crystal, space group, system, theory, remark, average electron effective mass [m₀]
HfTiI8, P2, uniaxial [100] strain of +0.5%, PBE+D3(BJ), doubtful, 2.16